Simulation summary

SnHfSi2O8 in Pmmm
functional: PBE
lattice constant a: 2.974 angstrom
lattice constant b: 6.459 angstrom
c-axis lattice parameter: 6.576 angstrom
ρ: 6.327 g/cc
average nearest-neighbor distance: 1.900 angstrom

MgTiGeO5 in Amm2
functional: r2SCAN+rVV10
computed minimum direct band gap: 3.401 eV

RbW2O6 in Fd-3m, -0.8% biaxial strain in the (001) plane
functional: LDA
strain energy E_s: 1.848 meV atom⁻¹
average in-plane stress (tensile positive): -1.994 GPa

RuNiGeSi in P21/m, +1.5% biaxial strain in the (010) plane
functional: PBE
lattice constant a: 5.682 angstrom
lattice constant b: 3.047 angstrom
c-axis lattice parameter: 6.451 angstrom
ρ: 7.748 g/cc
average nearest-neighbor distance: 2.404 angstrom
minimum first-shell coordination distance d_min of Ge: 2.460 angstrom